Computed values

Cd2OSe (I-42d), (110) surface, 5.9 Å film; HSE06; average nearest-neighbour interatomic distance: 2.235 Å; geometric slab thickness excluding atomic radii: 5.092 Å; shortest interatomic distance d_min: 2.086 Å
La₂Pt₃InGe₄ (P4̄m2, No. 115), neutral lanthanum-on-platinum antisite (4-fold site), calculated in a cell of 30 atoms; HSEsol; electronic DOS in a window of about ±0.4 eV centered on the Fermi energy: 0.316 states/eV per atom
CaNiIn₂ (Cmcm, No. 63), (001) face, 3.8 Å slab; r2SCAN; average nearest-neighbour interatomic distance: 2.675 Å; geometric slab thickness excluding atomic radii: 2.873 Å; shortest interatomic distance d_min: 2.639 Å
YPd₉In₂ (P4/mmm, No. 123), neutral missing palladium atom (site 2 of 4), calculated in a cell of 24 atoms; HSE06; electronic DOS in a window of about ±0.4 eV centered on the Fermi energy: 0.365 states/eV per atom
SiO₂ (silicon(IV) oxide) (P6₃22, No. 182), platinum dopant on a silicon site, substituted fraction x = 1/12; r²SCAN+D3(BJ)-ATM; substitution energy E_sub: 11.77 eV
Sc₅Al₃N₈ (P4mm, No. 99), neutral missing scandium atom (site 1 of 4), relative to the pure elements, supercell of 32 atoms; PBEsol (remark: doubtful); ΔE_f: 9.30 eV
Sr2CaAu (Pnma), (110) surface, 9.4 Å film; HSE06; computed E_gap: 0.00 eV
La2Pt4Al3Si (P-4m2), neutral La-on-Al antisite (5-fold site), 30-atom cell; r2SCAN; electronic DOS in a window of about ±0.4 eV centered on the Fermi energy: 0.507 states/eV per atom
Sc₅TiIn₆ (Immm, No. 71), (001) face, 13.3 Å slab; SOGGA; electron work function: 3.79 eV
Ta₂NbVN₄ (Pmm2, No. 25), neutral niobium-on-vanadium antisite, calculated in a cell of 32 atoms; r2SCAN; electronic DOS in a window of about ±0.4 eV centered on the Fermi energy: 0.101 states/eV per atom
Ag₂In (P6̄2m, No. 189), cadmium dopant on an indium site (site 1 of 2), substituted fraction x = 1/9; GAM (remark: doubtful: the k-mesh, or the interpolation on it, may be too coarse); electronic DOS in a window of about ±0.4 eV centered on the Fermi energy: 0.251 states/eV per atom
RuPdSb (F-43m); r2SCAN; isotropic Poisson ratio (VRH): 0.361; longitudinal wave velocity of the polycrystalline aggregate: 4.776 km s⁻¹; speed of sound (shear waves, polycrystal): 2.228 km s⁻¹; Debye temperature derived from elastic moduli: 282.4 K
EuHg (Pm3̄m, No. 221), (110) face, 8.1 Å slab; HSE06 (remark: doubtful: it includes the strain energy of another functional's geometry); specific surface energy: 0.57 J/m²
Ga₄As₃Sb (Pmm2, No. 25), neutral missing arsenic atom (site 1 of 2), calculated in a cell of 32 atoms; r²SCAN+D4; computed maximum gap around the Fermi energy: 0.324 eV; computed ε(lowest unoccupied) − ε(highest occupied): 0.000 eV [experiment: GaAs0.75Sb0.25 (alloy, F-43m): band gap = 1.08 eV (film, 300 K, photoemission)]
TaFeRhZn (F4̄3m, No. 216), (110) face, 6.4 Å slab; r2SCAN; specific surface energy: 2.17 J/m²
Sc5In2AlN8 (C222); GW (G0W0@r²SCAN); computed maximum gap around the Fermi energy: 1.938 eV; computed ε(lowest unoccupied) − ε(highest occupied): 1.938 eV
Hf₂ZrTiSe₈ (C2/m, No. 12); r²SCAN+D3(BJ); ΔH_f: -1.48 eV/atom
Y₃GeC (Cmcm, No. 63); PBEsol; bulk modulus B: 81 GPa
ScZnIn (P6̄2m, No. 189), (101̄0) face, 19.7 Å slab; LDA (remark: doubtful: it includes the strain energy of another functional's geometry); specific surface energy: 1.53 J/m²
HfNbSnS₆ (P312, No. 149), 2D sheet, 2-layer slab; r²SCAN+D3(BJ); average nearest-neighbour interatomic distance: 2.475 Å; thickness excluding van der Waals radii: 8.657 Å; average interlayer distance d: 5.803 Å
FePt₂Ni₆ (C2/m, No. 12); PBEsol; mean atomic volume: 11.6 Å^3/atom
CrMn₂Co (P4/mmm, No. 123), (110) face, 4.0 Å slab; PBEsol+DMFT; largest paramagnetic-state d-shell local moment at long times: 2.910 Bohr magnetons; largest unscreened (instantaneous) d-shell local moment: 3.263 Bohr magnetons
Ba₂SiS₄ (barium orthothiosilicate) (Ama2, No. 40), aluminum dopant on a silicon site, substituted fraction x = 1/4; r²SCAN+D3(BJ); substitution energy E_sub: 0.87 eV
CrRh₃ (P6̄m2, No. 187); r2SCAN; lattice constant a: 2.668 Å; length of lattice vector c: 8.540 Å; crystallographic density D_x: 11.38 g cm⁻³; average nearest-neighbour interatomic distance: 2.557 Å; shortest interatomic distance d_min: 2.520 Å
Ca₅MgS₆ (C2/m, No. 12), (010) face, 5.9 Å slab; r²SCAN+D4; conduction band minimum below the vacuum level: 2.12 eV
Sc₄FeIn₃ (P4/mmm, No. 123); r²SCAN+rVV10; mean atomic volume: 20.7 Å^3/atom
RhPd₃ (Pm3̄m, No. 221), neutral interstitial hydrogen, calculated in a cell of 32 atoms; PBEsol; electronic DOS in a window of about ±0.4 eV centered on the Fermi energy: 1.590 states/eV per atom
RuInI₆ (C2, No. 5), 2D sheet, 1L; HSE06+D3(BJ); computed E_gap: 1.29 eV
YBiO4 (P2/c), (001) surface, 5.4 Å film; HISS; computed lowest direct bandgap: 3.865 eV
Ba₂Sr₃Ca (Amm2, No. 38); PET-OMAD-S (machine-learned potential); speed of sound (shear waves, polycrystal): 1.329 km s⁻¹; Debye temperature derived from elastic moduli: 118.0 K
Hf₂CuIn (I4/mmm, No. 139), (100) face, 6.6 Å slab; HSE06; electron work function: 4.14 eV
Sr₃Mg₄Au₄ (Immm, No. 71); r2SCAN; lattice constant a: 4.330 Å; b lattice parameter: 8.292 Å; length of lattice vector c: 15.34 Å